First-principles data

one-shot HSE06 on r2SCAN+rVV10 orbitals and geometries run on freestanding ZrO2 membrane with (100) faces and 6 cation layers, derived from the polar oIII polymorph (Pca2_1), polar axis: c, biaxial strain: -1.5%, adsorbates: none (remark: this method missed its lab check; the k-mesh can miss a band edge) finished: bulk-referenced ionization potential (average of the two surfaces) = 8.64 eV
HSE06 on r2SCAN+rVV10 geometries run on a free-standing (011) film of 8 cation layers cut from polar orthorhombic (Pca21) HfO2, polar axis c, with 1 × (F⁻ added on the positive face and H⁺ added on the negative face) per 37 Å² cell (remark: this method missed its lab check; sensitive to the arrangement of H; the k-mesh can miss a band edge) finished: ionisation potential from the bulk valence band maximum at the positively polarised face = 9.57 eV, bulk-referenced ionization potential of the negatively polarized surface = 6.84 eV
r2SCAN+rVV10 run on a free-standing (101) film of 8 cation layers cut from non-polar orthorhombic (Pbcn) Hf0.5Zr0.5O2, indexed on a 4.9 × 5.7 × 5.2 Å cell, Hf and Zr in alternate planes, bare (remark: not checked against measurements; it may have no barrier to the lower form; only metastable; the k-mesh can miss a band edge) finished: IP (surface with the higher vacuum level) = 6.82 eV, ionisation energy on the lower-vacuum-level side = 5.90 eV, electron affinity of the surface with the higher vacuum level = 3.13 eV, electron affinity (EA) on the lower-vacuum-level side = 2.21 eV, calculated E_gap (counting any surface states) = 3.7 eV
one-shot HSE06 on r2SCAN+rVV10 orbitals and geometries run on free-standing wz-AlN(0001) (bulk space group P6_3mc, thickness of 6 cation layers), 2×2 supercell, 2 F⁻ adsorbed on the positive surface and as many H⁺ on the negative surface per 33 Å² cell (remark: this method missed its lab check; sensitive to the arrangement of H; the k-mesh can miss a band edge) finished: ionisation potential from the bulk valence band maximum at the positively polarised face = 8.42 eV, bulk-referenced ionization potential of the negatively polarized surface = 7.91 eV
r2SCAN+rVV10 run on freestanding (001) film of orthorhombic TiO2 (brookite, space group Pbca) with a thickness of 6 cation layers, top and bottom surfaces each with 7 H2O added per 50 Å², Miller indices of the 9.2 × 5.4 × 5.1 Å cell (remark: not checked against measurements; some molecules are loosely bound and turn easily; sensitive to the arrangement of H; the k-mesh can miss a band edge) finished: mean ionization potential (IP) of the top and bottom surfaces = 6.92 eV, electron affinity E_vac − E_C (avg. of both sides) = 4.12 eV, calculated E_gap (counting any surface states) = 2.8 eV